Tb3Fe5O12 [Ia-3d, No. 230]
functional: r²SCAN+U
other spins edge below the valence band top: 0.12 eV
other spins edge above the conduction band bottom: 0.64 eV

Rb3ScCr2S6 [C2/m, No. 12]
functional: r²SCAN
other spins edge below the valence band top: 0.15 eV
other spins edge above the conduction band bottom: 0.14 eV

NaScVF6 [P42nm, No. 102]
functional: r²SCAN+U
other spins edge below the valence band top: 4.92 eV
other spins edge above the conduction band bottom: 0.09 eV

CsKTcO4 [P21/m, No. 11]
functional: r²SCAN
other spins edge below the valence band top: 3.35 eV
other spins edge above the conduction band bottom: 0.41 eV

CuUF6 [P-1, No. 2]
functional: r²SCAN+U
other spins edge below the valence band top: 1.67 eV
other spins edge above the conduction band bottom: 2.26 eV

C14H16CuN8O10 [P-1]
functional: r²SCAN+rVV10
other spins edge below the valence band top: 0.19 eV
other spins edge above the conduction band bottom: 0.73 eV

C8H22CeCl3O3 [P-1, No. 2]
functional: r²SCAN+rVV10
other spins edge below the valence band top: 2.60 eV
other spins edge above the conduction band bottom: 0.82 eV

BaPu2Se4 [Cmcm, No. 63]
functional: r²SCAN+rVV10
other spins edge below the valence band top: 0.04 eV
other spins edge above the conduction band bottom: 0.20 eV

Li4NiCo3(PO4)4 [Pm, No. 6]
functional: r²SCAN+U
other spins edge below the valence band top: 0.05 eV
other spins edge above the conduction band bottom: 0.01 eV

RbTl2MoBr6 [P21/c, No. 14]
functional: r²SCAN+U+rVV10
other spins edge below the valence band top: 0.39 eV
other spins edge above the conduction band bottom: 0.57 eV

CsTcH2F8 [P-1, No. 2]
functional: r²SCAN
other spins edge below the valence band top: 2.45 eV
other spins edge above the conduction band bottom: 0.88 eV

K3Ac2PuS6 [C2/m]
functional: r²SCAN+rVV10
other spins edge below the valence band top: 1.51 eV
other spins edge above the conduction band bottom: 0.70 eV

Ag4Mn3O8 [R32, No. 155]
functional: r²SCAN+U
other spins edge below the valence band top: 0.29 eV
other spins edge above the conduction band bottom: 0.79 eV

Cu2PuCl8 [P-1, No. 2]
functional: r²SCAN+U+rVV10
other spins edge below the valence band top: 0.21 eV
other spins edge above the conduction band bottom: 1.09 eV

C20H30MnN16O4S2 [P-1, No. 2]
functional: r²SCAN+rVV10
other spins edge below the valence band top: 1.38 eV
other spins edge above the conduction band bottom: 0.00 eV

Ce5C2Cl9 [P-1]
functional: r²SCAN+U
other spins edge below the valence band top: 0.01 eV
other spins edge above the conduction band bottom: 0.02 eV